Simulation summary

compound  symmetry  system  method  remark  largest spin moment on one atom [μB]
NaFeSe2O8  C2/m  -  DFT (LDA)  -  3.949
orthorhombic CuGeO3  -  gold-on-germanium substitution (Au_Ge), substituted fraction x = 1/6  rVV10  not the ground state  0.512
MgMnHfSe4  Imma  -  MGGAC  -  4.479
FeTi2O5  P-1  -  DFT-PBEsol  doubtful: it relaxed to a cell whose proportions differ from the given one's by over 8%  3.382
CdMn2Br6  -  sheet  GAM  -  4.532
Mg3BN3  P4/mmm  gold-on-magnesium substitution (Au_Mg) (5-fold site), substituted fraction x = 1/24  DFT-PBEsol  -  0.135
orthorhombic MgSiN2  -  rhenium-on-magnesium substitution (Re_Mg), 25% Re-doped  r2SCAN0  doubtful: differences from other cells or methods may come from unequal k-meshes, smearings or other settings  0.481
V2CdCl6  C2/m  niobium-on-vanadium substitution (Nb_V), substituted fraction x = 1/6  DFT-PBEsol  not the ground state  3.113